DFT results

1. gas-phase dissociative ionization e⁻ + Ga(iPr) → Ga + iPr⁺ + 2 e⁻: CCSD(T)//ωB97X-D3(BJ) (remark: not checked against measurements) 0 K thermochemical limit for the reaction 9.69 eV
2. the gas-phase dissociative electron attachment e⁻ + IrCp(C2H4)(CO) → IrCp(CO)⁻ + C2H4: B2GP-PLYP-D3(BJ)//ωB97X-D3(BJ) (remark: not checked against measurements) 0 K thermochemical limit for the reaction 1.07 eV
3. gas-phase EI fragmentation pathway SiH₂(OH)₂ + e⁻ → [SiH₂(OH)]⁺ + OH + 2e⁻: B2GP-PLYP-D3(BJ)//ωB97X-D3(BJ) (remark: not checked against measurements) 0 K thermochemical limit for the reaction 12.79 eV
4. polar dissociation of an isolated SiF₃I molecule to SiF₃⁺ and I⁻ by electron impact: ωB97M-V//ωB97X-D3(BJ) (remark: not checked against measurements) 0 K thermochemical limit for the reaction 9.46 eV
5. F⁺ fragment ion production via e⁻ + TeF₅ → TeF₄ + F⁺ + 2e⁻ in the gas phase: B2GP-PLYP-D3(BJ)//ωB97X-D3(BJ) (remark: not checked against measurements) 0 K thermochemical limit for the reaction 18.99 eV
6. gas-phase reaction e + CF₃CH₂CHF₂ → CF₃⁺ + CHF₂CH₂ + 2e, parent molecule: 1,1,1,3,3-pentafluoropropane: ωB97M-V//ωB97X-D3(BJ) 0 K thermochemical limit for the reaction 13.22 eV
7. the gas-phase ion-pair formation e⁻ + BH(OiPr) → BH⁻ + OiPr⁺ (rearranged) + e⁻: CCSD(T)//ωB97X-D3(BJ) (remark: not checked against measurements) 0 K thermochemical limit for the reaction 10.64 eV
8. the gas-phase dissociative ionization e⁻ + ReO3Me → ReO3 + CH3⁺ + 2 e⁻: ωB97M-V//ωB97X-D3(BJ) (remark: not checked against measurements) 0 K thermochemical limit for the reaction 13.18 eV
9. TaOCl⁻ formation by electron attachment to gas-phase TaOCl₂ with loss of a neutral chlorine atom: PBE0-D3(BJ)//ωB97X-D3(BJ) (remark: not checked against measurements) 0 K thermochemical limit for the reaction 3.49 eV
10. gas-phase dissociative ionization e⁻ + Rh(acac)(chd) → Rh(chd) + acac⁺ (rearranged) + 2 e⁻, acac: acetylacetonato, chd: 1,3-cyclohexadiene: B2GP-PLYP-D3(BJ)//ωB97X-D3(BJ) (remark: not checked against measurements) 0 K thermochemical limit for the reaction 13.17 eV
11. the gas-phase dissociative electron attachment e⁻ + FeBr(CO)3 → FeBr(CO)2⁻ + CO: ωB97M-V//ωB97X-D3(BJ) (remark: not checked against measurements; the double hybrid and the other functionals disagree; a ground state's spin is unsure; spin-contaminated) 0 K thermochemical limit for the reaction -1.32 eV
12. the gas-phase dissociative ionization e⁻ + PtF3 → PtF2 + F⁺ + 2 e⁻: ωB97M-V//ωB97X-D3(BJ) (remark: not checked against measurements) 0 K thermochemical limit for the reaction 19.71 eV
13. the gas-phase dissociative ionization e⁻ + RhCp(CO)(N2) → RhCp(N2)⁺ + CO + 2 e⁻: ωB97M-V//ωB97X-D3(BJ) (remark: not checked against measurements; far from the other functionals) 0 K thermochemical limit for the reaction 8.41 eV
14. gas-phase dissociative ionization e⁻ + BCl(NEtMe) → BCl⁺ + NEtMe + 2 e⁻: ωB97M-V//ωB97X-D3(BJ) (remark: not checked against measurements) 0 K thermochemical limit for the reaction 13.46 eV
15. gas-phase dissociative electron attachment e⁻ + GeMe3(StBu) → GeMe2(StBu) + CH3⁻: r2SCAN-D4//ωB97X-D3(BJ) (remark: not checked against measurements) 0 K thermochemical limit for the reaction 3.13 eV
16. gas-phase reaction e + Ru(C₂H₄)(CO)₄ → C₂H₄⁺ + Ru(CO)₄ + 2e: r2SCAN-D4//ωB97X-D3(BJ) (remark: not checked against measurements) 0 K thermochemical limit for the reaction 11.42 eV
17. gas-phase dissociative electron attachment e⁻ + Hf(NMe2)2(OMe) → Hf(NMe2)(OMe)⁻ + NMe2: r2SCAN-D4//ωB97X-D3(BJ) (remark: not checked against measurements) 0 K thermochemical limit for the reaction 3.60 eV
18. the gas-phase dissociative electron attachment e⁻ + SeH(NCO) → SeH + NCO⁻: ωB97M-V//ωB97X-D3(BJ) (remark: not checked against measurements) 0 K thermochemical limit for the reaction -1.05 eV
19. gas-phase electron-impact dissociative ionization e + IrCl₃ → IrCl₂⁺ + Cl + 2e: B2GP-PLYP-D3(BJ)//ωB97X-D3(BJ) (remark: not checked against measurements) 0 K thermochemical limit for the reaction 12.38 eV
20. gas-phase dissociative electron attachment e⁻ + Ti(NMe2)(OH)2 → Ti(NMe2)(OH)⁻ + OH: ωB97M-V//ωB97X-D3(BJ) (remark: not checked against measurements) 0 K thermochemical limit for the reaction 4.84 eV
21. WH₂Cl⁻ formation by electron attachment to gas-phase WH₂Cl₂ with loss of a neutral chlorine atom: B2GP-PLYP-D3(BJ)//ωB97X-D3(BJ) (remark: not checked against measurements) 0 K thermochemical limit for the reaction 3.05 eV
22. F⁺ fragment ion production via e⁻ + HfH₂F → HfH₂ + F⁺ + 2e⁻ in the gas phase: r2SCAN-D4//ωB97X-D3(BJ) (remark: not checked against measurements; a structure keeps a stray imaginary mode) 0 K thermochemical limit for the reaction 24.71 eV
23. Br⁺ fragment ion production via e⁻ + SbClBr → SbCl + Br⁺ + 2e⁻ in the gas phase: r2SCAN-D4//ωB97X-D3(BJ) (remark: not checked against measurements) 0 K thermochemical limit for the reaction 14.59 eV
24. electron-impact fragmentation of Pt(PF₃)₂ gas into the positive ion Pt(PF₃)⁺ and the negative ion PF₃⁻: PBE0-D3(BJ)//ωB97X-D3(BJ) (remark: not checked against measurements) 0 K thermochemical limit for the reaction 10.82 eV